DFT results

DFT (PBE) run on Hf2Zr2Se3S5, sheet finished: ionisation energy = 5.99 eV
PW91 run on AgP2BiSe6, isolated sheet (remark: doubtful) finished: ionisation energy = 5.77 eV
DFT (PBEsol) run on NiO8Cl2, isolated sheet, under an in-plane biaxial strain of +0.5% finished: ionisation energy = 7.70 eV
DFT (r2SCAN) run on Al4Te2SeS, isolated sheet (remark: doubtful) finished: ionisation energy = 5.40 eV
DFT (PBE) run on LiO4Br, isolated sheet finished: ionisation energy = 8.23 eV
PBE+D3 run on AuCl, sheet, -0.5% biaxial strain in its plane finished: ionisation energy = 5.68 eV
DFT (PBEsol) run on GaBCO, isolated sheet, in the unit cell of AlBCO (remark: doubtful) finished: ionisation energy = 6.07 eV
DFT (PBEsol) run on ScSbSe2Te, isolated sheet finished: ionisation energy = 5.66 eV